## Na4GaI3Cl2 (Cm)
r2SCAN+rVV10 results
ΔH_mix relative to Na4GaI5 (C2/m) and Na4GaCl5 (C2/m): 27.40 meV/atom